Crystal, Symmetry, Theory, Quadrupolar splitting (QS) of tin-119 [mm/s]
KSn3As3, Pnma, r²SCAN+rVV10, 1.12